Calculated properties

At the rev-vdW-DF2 level, WMoSe2Te2 (P-6m2) shows an atomic volume of 22.9 A^3/atom.
At the LDA level, Al5In2 (C2/m, #12) (biaxial ε∥ = +0.5%, (100) plane) shows an atomic volume of 18.9 A^3/atom.